First-principles data

BaCu2Sb2 in I4/mmm | r2SCAN | Ba 5d partial density of states at the Fermi level per eV per Ba atom: 0.28 | Cu 3d partial density of states at the Fermi level per eV per Cu atom: 0.094 | Sb 5s partial density of states at the Fermi level per eV per Sb atom: 0.053 | Sb 5p partial density of states at the Fermi level per eV per Sb atom: 0.50
Co3Ga4Ir in I4/mmm | r2SCAN | Co 3d partial density of states at the Fermi level per eV per Co atom: 0.42 | Ir 5d partial density of states at the Fermi level per eV per Ir atom: 0.30 | Ga 4s partial density of states at the Fermi level per eV per Ga atom: 0.013 | Ga 4p partial density of states at the Fermi level per eV per Ga atom: 0.11
Ga8PdSc2 in P4/mmm | r2SCAN | Sc 3d partial density of states at the Fermi level per eV per Sc atom: 0.44 | Pd 4d partial density of states at the Fermi level per eV per Pd atom: 0.14 | Ga 4s partial density of states at the Fermi level per eV per Ga atom: 0.084 | Ga 4p partial density of states at the Fermi level per eV per Ga atom: 0.19
Ag7Cu2 in I4/mmm | r2SCAN | Cu 3d partial density of states at the Fermi level per eV per Cu atom: 0.078 | Ag 4d partial density of states at the Fermi level per eV per Ag atom: 0.041